Q: What does rev-vdW-DF2 give for an ordered monolayer of the sulfonic acid C4H10O3S (R-SO3H → RSO3* + ½ H2, R = butyl) on bare Au(111) (4.58 molecules per nm², 1 per cell) (remark: without the herringbone reconstruction)?
A: The no. of gauche bonds in tails is 0 per cell, the average number of molecule–surface bonds is 3 per molecule and the average length of the bonds between the molecule's oxygen and surface gold is 2.37 angstrom.

Q: What does LAK on r²SCAN geometries give for an O atom (bonded to 2 In and 2 Zn; 4.00 Å from the defect) at interstitial H (charge -1; as a hydroxyl; nearest metals Zn at 2.3 Å, Zn at 2.5 Å, In at 2.6 Å, In at 2.6 Å and In at 2.8 Å) in amorphous In-Zn oxide (In:Zn = 1:2) (remark: such values missed their lab check; a learned potential made the glass; it may ionize in a larger cell; metals trap two of the electrons, and in HSE06 such forms are almost never as stable as charge +1; includes a lasting rearrangement of the glass; the sign means little, as η is near 1)?
A: The ¹⁷O NMR quadrupolar coupling parameter C_Q is -1.90 MHz.

Task: estimate the DD-PBE0 on HSE06 geometries result for a vanadium dopant on a Si site in zinc-blende Si0.5Ge0.5 (F-43m) (an ordered alloy, charge -1, spin 1, about Td symmetry, nucleus: V with 4 Ge at 2.47 Å, part of the defect and with the most spin) (remark: transition-metal guests' couplings missed their lab check; the orbital term is left out, and may be large).
Answer: isotropic part of the ⁵¹V A tensor -34.9 MHz and b(⁵¹V) (A∥ = a + 2b) 0.00 MHz

Task: estimate the rev-vdW-DF2 result for the reaction H2* → 2 H* on Si-terminated C54-TiSi2(111) precovered with 10.3 Cl per nm² (1.36 nm² cell) (remark: this method missed its lab check on clean surfaces' barriers; the layer has a lower arrangement that the search missed; the barrier may be far too high, as the path may not begin at the reactant's lowest pose; the surface itself rearranges; counts from the reactant's rearranged layer; the top may be too high, as its layer is in a higher form than the reactant's; may include a further rebuilding of the surface).
Answer: apparent activation energy relative to the gas-phase reactant 0.37 eV and ETS(covered) − ETS(clean), both relative to the gas phase 0.20 eV

Task: estimate the r²SCAN+rVV10 result for an O atom (bonded to H and C; donating an H bond to O) of intact adsorbed hexafluoroacetylacetone (enol) on fluorinated ZnO(10-10) surface of wurtzite, 11.9 F per nm² (coverage 0.75 per nm²) (remark: the surface is metastable, as it has a lower form; at best metastable, as a reacted form is lower; a bond of the surface opens).
Answer: bonded O–H distance 1.00 angstrom, bonded O–C distance 1.30 angstrom, length of the hydrogen bond donated to oxygen, measured between H and the acceptor 1.68 angstrom and height h above the top non-H atom of the adsorbate-free slab 1.9 angstrom

Task: estimate the HSE06 result for a pair made of Pt on a lattice site and S on a lattice site (Pt(Si)–S(Si)) in Si (charge +1, spin 1/2, about C1 symmetry, nucleus: Si with 4 Si at 2.35 to 2.37 Å, 5.92 Å from the atom with the most spin).
Answer: spin density integrated over the atom's Voronoi cell 0.028 electrons, site-projected net spin of s character (PAW sphere) 0.003 electrons, net p-electron spin within the atom's projector augmented-wave sphere 0.011 electrons and integrated d spin density inside the atomic PAW sphere 0.001 electrons

Task: estimate the PBEsol on HSE06 geometries result for a pair made of a Ge dopant on an Y site and a Ge dopant on an Y site (Ge(Y)–Ge(Y)) in C-type Y2O3 (charge +1, spin 1/2, on the Y site with 6 O at a mean 2.28 Å and the Y site with 6 O at a mean 2.28 Å, about C1 symmetry, nucleus: Ge with 3 O at 1.82 to 1.89 Å, part of the defect and with the most spin) (remark: this charge is never the stable one; the sign means little, as η is near 1).
Answer: germanium-73 quadrupole coupling constant (QCC) 14.5 MHz

Q: What does harmonic transition-state theory on rev-vdW-DF2 give for the reaction CO* → C* + O* on Si-terminated Mo3Si(110) precovered with 3.0 CO per nm² (1.35 nm² cell) (remark: this method missed its lab check on clean surfaces' barriers)?
A: The log10(kf/s⁻¹) at 200 °C is -7.0, the log10(kf/s⁻¹) at 300 °C is -3.7, the log10(kf/s⁻¹) at 400 °C is -1.4 and the log10(k_rev/s⁻¹) at 300 °C, per site at unit coverages is 1.5.

Task: estimate the LAK on r²SCAN geometries result for an O atom (bonded to 1 In and 2 Ga; 2.35 Å from the defect) at interstitial H (charge -1; as H on metal; nearest metals Ga at 1.6 Å, Ga at 2.3 Å, Ga at 2.5 Å, Ga at 2.7 Å and Ga at 3.0 Å) in amorphous In-Ga-Zn oxide (In:Ga:Zn = 2:3:1) (remark: such values missed their lab check; a learned potential made the glass; usually not the lowest form at this charge).
Answer: ¹⁷O NMR quadrupolar coupling parameter C_Q 6.08 MHz

Q: What does PBEsol on HSE06 geometries give for a pair made of a Zn dopant on an Al site and an Al vacancy defect (Zn(Al)–Vac(Al)) in AlN (charge -1, spin 3/2, about Cs symmetry, nucleus: Al with 4 N at 1.86 to 1.89 Å, 5.02 Å from the atom with the most spin, mean of 2 alike)?
A: The ²⁷Al quadrupolar coupling constant is -3.14 MHz and the spin density integrated over the atom's Voronoi cell is 0.002 electrons.

Task: estimate the optB88-vdW//rev-vdW-DF2 result for CH2CN on Al-terminated NiAl(100) (remark: the same calculation in rev-vdW-DF2 missed its lab check).
Answer: formation energy relative to CH4(g), NH3(g) and H2(g) 1.01 eV

Task: estimate the RPBE result for Mn at the Mo(110)/TiN(001) coincidence interface (one solute atom per 0.84 nm², matched at 12:10 surface cells, rotated by 26.2°, TiN strained by -1.9% and -4.1%) (remark: the same calculation in r2SCAN missed its lab check; an idealized interface, with no sites tried inside the TiN; the fracture surfaces are metastable).
Answer: effect of solute on work of separation, per solute atom, Rice-Wang (positive = cohesion-enhancing, negative = embrittling), TiN-side fracture surface carrying the solute 2.45 eV

Task: estimate the ωB97M-V//ωB97X-D3(BJ) result for the reactant complex of the gas-phase insertion MoHCp(CO)3 + SiCl2 → Mo(SiHCl2)Cp(CO)3 (singlet) (remark: not checked against measurements).
Answer: enthalpy change from the free reactants at 298 K -36.6 kJ/mol

Q: What does HSE06 on r²SCAN geometries give for a Ga atom (bonded to 4 O; 2.88 Å from the defect) at interstitial H (charge -1; as a hydroxyl; nearest metals Zn at 2.3 Å, Zn at 2.5 Å, Zn at 2.5 Å, Zn at 2.6 Å and Ga at 2.9 Å) in amorphous 1:1:4 indium-gallium-zinc oxide (remark: such values missed their lab check; a learned potential made the glass; it may ionize in a larger cell; metals trap two of the electrons, and in HSE06 such forms are almost never as stable as charge +1; includes a lasting rearrangement of the glass)?
A: The nuclear quadrupole coupling constant C_Q of ⁷¹Ga is 27.9 MHz.

Q: What does RPBE//rev-vdW-DF2 give for the reaction CH3CH2OH* → CH3CHOH* + H* on Ru(0001) precovered with 2.9 CH2CHCH2 per nm² (1.02 nm² cell) (remark: any barrier to entering the layer is left out)?
A: The apparent activation energy relative to the gas-phase reactant is 1.48 eV.

Task: estimate the HSE06-D3(BJ)//r²SCAN+rVV10 result for the etch step (*CH2)Si(CH3)3 + H2O(g) → *CH3 + Si(CH3)3(OH)(g) (H2O breaking the last Si-C back bond) on (101)-oriented α-cristobalite SiO2 with 4.9 single surface silanol groups per square nanometer (1.63 nm² cell) (remark: r2SCAN+rVV10 missed its lab check on barriers).
Answer: E(TS) − E(adsorbed reactants) 2.21 eV, relative TS energy (separated reactants = 0) 1.59 eV and Ea,rev (from adsorbed products) 2.88 eV

Q: What does harmonic transition-state theory on RPBE//rev-vdW-DF2 give for the elementary step RhCl(PF3)2* → RhCl(PF3)* + PF3* over Rh(211) in the presence of 7.9 preadsorbed CH3 species per nm² (1.78 nm² cell) (remark: the layer rearranges into a higher form than its reference, and a lower one may exist; the search may have missed a lower arrangement of the layer; only an estimate, as no saddle converged; may be too fast, as any rise to the separated fragments isn't counted)?
A: The log₁₀ of the reaction probability per gas-surface collision at 300 °C, without blocking by the layer is -31.2.

Task: estimate the PBEsol result for TiAl3 (I4/mmm) (D022 structure, in tension along [100], other stresses relaxed) (remark: the same calculation in r2SCAN missed its lab check).
Answer: tensile σ_ideal (first true-stress peak) 16.8 GPa

Task: estimate the r2SCAN result for Zr on Ga's site next to interstitial O in β-Ga2O3 (C2/m) (charge -1, on the Ga site with 6 O at 1.94 to 2.07 Å, atom: Zr with 7 O at 2.04 to 2.33 Å, part of the defect).
Answer: net Bader charge on Zr in the ground state 2.61 e

Task: estimate the r2SCAN result for α-Ga2O3 (R-3c) doped with In on 1.56% of the Ga sites (6.5×10²⁰ cm⁻³) (periodic array of neutral dopants, at the undoped r2SCAN lattice, no spin-orbit coupling) (remark: not checked against measurements).
Answer: Ω_cell × rms electron–dopant matrix element Mkk′ for k and k′ 0.59 Å⁻¹ apart at 1.04 eV from the band edge 24 eV Å³

Q: What does RPBE//rev-vdW-DF2 give for the reaction Al(N(CH3)2)(Cp)* → Al(N(CH3)2)* + (Cp)* on Al-terminated Ni2Al3(10-11)?
A: The ETS − EIS, with the adsorbed reactant as initial state is 0.54 eV.

Task: estimate the B3LYP-D4/C-PCM with no outer waters result for the aqueous [Pb(C2H3N3)2(H2O)3]²⁺ ion (roughly square pyramidal, singlet, ligand bound by 2 ring N, protonated at ring N ×2; ligand, in any protonation state: 1,2,4-triazole).
Answer: shortest bond length from Pb to the ligand's ring N 2.494 Å, longest bond length from Pb to the ligand's ring N 2.575 Å, shortest bond distance between lead and an aqua ligand 2.591 angstrom and Pb–H2O bond length (max) 2.720 angstrom

Task: estimate the HSE06 on r²SCAN+rVV10 geometries result for polar orthorhombic (Pca21) Hf0.5Zr0.5O2 with Ta on 12.5% of the cation sites and N on 6.25% of the anion sites (stress-free, one quasi-random Hf14Zr14Ta4O60N4 cell, lowest unconstrained path found for polarization reversal in 32 formula units).
Answer: calculated bandgap (at the transition state) 4.32 eV

Task: estimate the r2SCAN result for molybdenum at the Σ5 [001](210) symmetrical tilt grain boundary in fcc copper (substituting for Cu, 3.5 solute atoms per nm²) (remark: the functionals differ on the solute's moment).
Answer: Mo dopant magnetic moment 0.55 μ_B